Simulation summary

| Compound | Symmetry | System | Method | Distance from the Ni atom to its nearest neighbour, Sb (charge +2) [Å] | Distance from the Ni atom to its nearest neighbour, Sb (charge +1) [Å] |
|---|---|---|---|---|---|
| zinc-blende indium antimonide | No. 216 | interstitial Ni | DD-RSH-CAM | 2.79 | 2.70 |